Simulation summary

We ran r2SCAN on an isolated [110] nanowire with a diameter of 1.28 nm, made of cubic hafnium nitride (#225) (wire stoichiometry Hf18N18, 36 atoms in the 1D unit cell) (remark: this method missed its lab check on elements' work functions; magnetic here, unlike the bulk, perhaps spuriously) and found that its work function is 3.66 eV.
When Cl-adsorbed Au(111) (θ = 3.4 Cl/nm², initially adsorbate-free surface) (cell area 0.87 nm²) is calculated with r2SCAN+rVV10 (remark: this method missed its lab check on level shifts), the work function is 5.81 eV and the change in work function from the unmodified surface is 0.54 eV.
We ran PBEsol on rescaled r2SCAN geometries on a free-standing (110) slab, 4.06 nm thick, of cubic AlSc (#221) (17-atomic-layer-thick film) (remark: this method missed its lab check on elements' work functions) and found that its work function is 3.73 eV.
When H-adsorbed Nb(110) (θ = 1.1 H/nm², initially adsorbate-free surface) (cell area 0.92 nm²) is calculated with RPBE//r2SCAN+rVV10 (remark: r2SCAN+rVV10 missed its lab check on level shifts), the work function is 4.36 eV and the change in work function from the unmodified surface is -0.02 eV.
We ran PBEsol on a free-standing (111) slab, 1.13 nm thick, of cubic platinum (#225) (5-atomic-layer slab, ordered F adsorption on the top side at a coverage of 7.5 × 10¹⁴ atoms/cm²) (remark: this method missed its lab check on elements' work functions) and found that its work function (mean of the top and bottom faces) is 6.79 eV.
When a free-standing 1.05 nm thick (11-20) film of Pd2Al3 (P-3m1) (5 atomic layers) is calculated with PBEsol on rescaled r2SCAN geometries (remark: this method missed its lab check on elements' work functions), the work function is 4.78 eV.
We ran rev-vdW-DF2 on Al(CH3) adlayer on Al-terminated NiAl(100) (A = 1.0 nm²) and found that its work function (1.0 per nm²) is 4.42 eV, its mean Bader charge per adsorbate (1.0 per nm²) is 0.27 e, its work function (2.0 per nm²) is 4.54 eV, its mean Bader charge per adsorbate (2.0 per nm²) is 0.23 e, its work function (4.0 per nm²) is 4.55 eV and its mean Bader charge per adsorbate (4.0 per nm²) is 0.08 e.
When an isolated [100] nanowire with a diameter of 0.47 nm, made of tetragonal Al3Os2 (#139) (wire stoichiometry Al2Os2, 4 atoms in the 1D unit cell) is calculated with PBEsol on rescaled r2SCAN geometries (remark: this method missed its lab check on elements' work functions; the relaxation wasn't fully converged), the work function is 4.00 eV.
We ran RPBE on rescaled r2SCAN geometries on a free-standing 0.48 nm thick (110) film of ZrSi2 (Cmcm) (8 atomic layers, both faces Si-terminated and cut 0.37 Å above the next Si layer) (remark: this method missed its lab check on elements' work functions; partly reconstructed from the ideal cut) and found that its work function is 4.53 eV.
We ran PBEsol on rescaled r2SCAN geometries on a free-standing (10-10) slab, 1.2 nm thick, of hexagonal niobium disilicide (#180) (17 atomic planes thick, silicon outermost on each side, initially 0.66 Å from the silicon plane beneath) (remark: this method missed its lab check on elements' work functions) and found that its work function is 4.42 eV.
We ran r2SCAN on a free-standing 1.36 nm diameter [010] nanowire of TiSi (Pnma) (36 atoms per repeat, as Ti18Si18) (remark: this method missed its lab check on elements' work functions; magnetic here, unlike the bulk, perhaps spuriously) and found that its work function is 3.94 eV.
When a free-standing 4.03 nm thick (110) film of OsAl (Pm-3m) (19 atomic layers) is calculated with PBEsol on rescaled r2SCAN geometries (remark: this method missed its lab check on elements' work functions), the work function is 4.97 eV.
We ran rev-vdW-DF2 on an adlayer of CH on Al-terminated D023-ZrAl3(110) (A = 1.47 nm²) (remark: the surface itself rearranges; at best metastable in rev-vdW-DF2) and found that its work function (12.2 per nm²) is 4.42 eV and its mean Bader charge per adsorbate (12.2 per nm²) is -2.05 e.
When an isolated [110] nanowire with a diameter of 0.77 nm, made of tetragonal Al3Ru2 (#139) (wire stoichiometry Al9Ru6, 15 atoms in the 1D unit cell) is calculated with r2SCAN (remark: this method missed its lab check on elements' work functions), the work function is 4.19 eV.
We ran r2SCAN+rVV10 on an isolated Zr atom on suspended graphene with a 555-777 reconstructed double vacancy (adsorption minimum, periodically repeated 70-atom sheet) and found that its work function (on the atom's side) is 3.70 eV.
We ran r2SCAN+rVV10 on initially bare Mo(100), after adsorbing 15.2 H per nm² (0.79 nm² cell) (remark: r2SCAN+rVV10's magnetism here may be an artefact; this method missed its lab check on level shifts) and found that its work function is 4.91 eV and its change in work function from the unmodified surface is 0.76 eV.
When initially bare Ir(100), after adsorbing 6.8 Br per nm² (1.18 nm² cell) is calculated with rev-vdW-DF2//r2SCAN+rVV10 (remark: r2SCAN+rVV10 missed its lab check on level shifts), the work function is 5.08 eV and the change in work function from the unmodified surface is -0.72 eV.
We ran RPBE on rescaled r2SCAN geometries on a free-standing (110) slab, 1.46 nm thick, of cubic platinum dialuminide (#225) (7-atomic-layer-thick film) (remark: this method missed its lab check on elements' work functions) and found that its work function is 4.40 eV.
When initially bare W(110), after adsorbing 10.6 N per nm² (0.85 nm² cell) is calculated with rev-vdW-DF2//r2SCAN+rVV10 (remark: a rebuilt layer, which a real surface needn't reach; r2SCAN+rVV10 missed its lab check on level shifts), the work function is 4.87 eV and the change in work function from the unmodified surface is -0.13 eV.
We ran rev-vdW-DF2 on PF3 adlayer on Al-terminated Ni2Al3(10-11) (A = 1.21 nm²) and found that its work function (4.1 per nm²) is 5.54 eV and its mean Bader charge per adsorbate (4.1 per nm²) is -1.79 e.
When a free-standing 1.12 nm thick (101) film of CuAl2 (I4/mcm) (18 atomic layers, both faces Al-terminated and cut 0.34 Å above the next Cu layer, with 4.3 Cl atoms/nm² adsorbed in an ordered layer on the top face) is calculated with PBEsol on rescaled r2SCAN geometries (remark: this method missed its lab check on elements' work functions), the work function (mean of the top and bottom faces) is 4.70 eV.
We ran rev-vdW-DF2 on atomic N adsorbed on the Al/Cu-terminated (001) surface of η2-CuAl (axis setting b < c < a) (A = 1.23 nm²) (remark: the surface itself rearranges; may be far too high, as forms that rebuild the surface were set aside) and found that its work function (8.1 per nm²) is 4.29 eV and its mean Bader charge per adsorbate (8.1 per nm²) is -2.03 e.
When a free-standing (001) slab, 2.98 nm thick, of orthorhombic titanium disilicide (#70) (14-atomic-layer slab with an ordered overlayer of 5.1 H atoms per nm² adsorbed on its upper surface, axes chosen so that a < b < c) is calculated with r2SCAN (remark: this method missed its lab check on elements' work functions), the work function (mean of the top and bottom faces) is 3.76 eV.
We ran RPBE on rescaled r2SCAN geometries on a free-standing (111) slab, 0.71 nm thick, of cubic silver (#225) (3-atomic-layer slab, ordered H adsorption on the top side at a coverage of 6.9 × 10¹⁴ atoms/cm²) (remark: this method missed its lab check on elements' work functions) and found that its work function (mean of the top and bottom faces) is 4.36 eV.